Computed values

V4PtZn [P4/mmm] was studied in PET-OMat-S (machine-learned potential), where its cell volume per atom equals 14.0 A^3/atom. Within HISS, orthorhombic TaW2Mo [Immm, orthorhombic] (at 8 GPa) is found to have a lowest optical phonon frequency at Γ (imaginary shown as negative) of 167.0 cm⁻¹. trigonal SnGeSi4 [P3m1, trigonal] (at 2 GPa) was studied in r²SCAN+rVV10, where its cell volume per atom equals 22.1 A^3/atom. Within SevenNet-0 (machine-learned potential), tetragonal CsLiMnTe2 [I-4m2, tetragonal] ((001) biaxial strain, ε = -0.8%) (remark: not the ground state; without LO-TO splitting) is found to have an ω_max(Γ) of 262 cm⁻¹. Ir2InAl [P4/mmm] was studied in hybrid DFT (HSE06), where its cell volume per atom equals 15.0 A^3/atom. Within PET-OMAD-S (machine-learned potential), ε-Cu3Sn [Pmmn] (remark: without LO-TO splitting) is found to have an ω_max(Γ) of 214 cm⁻¹. cubic NiMnCr4Se8 [F-43m, cubic] was studied in MACE-MPA-0 (machine-learned potential), where its Voigt–Reuss–Hill shear modulus equals 26.39 GPa, its VRH Young's modulus equals 70.60 GPa, its elastic modulus C11 equals 101.2 GPa, its elastic modulus C12 equals 57.95 GPa, its elastic modulus C44 equals 30.14 GPa and its Poisson's ratio (Voigt–Reuss–Hill average) equals 0.337. TaMoSi [P-62m] was studied in BEEF-vdW, where its DOS near E_F (about ±0.2 eV) equals 0.361 states/eV per atom.